Simulation summary

## CaCuGa4 [#63], (010) face
r2SCAN results
work function Φ: 4.24 eV

## CaCd2BeO4 [#121]
DD-r2SCANH with spin-orbit coupling results
calculated band gap: 3.68 eV

## La4SiO2 [#166]
r2SCAN+rVV10, for the best-conducting or the mean polarisation results
remark: above a zero of ε1 at 0.67 eV that is too damped to count
lowest plasmon energy for the most conductive or the average polarisation: 12.18 eV

## ordered LaTe0.75S0.25 [#166]
r2SCAN+rVV10 results
plasma frequency ω_p along a: 3.01 eV
plasma frequency along the b axis: 3.01 eV
plasma energy along the c direction: 2.41 eV
largest principal plasma frequency: 3.01 eV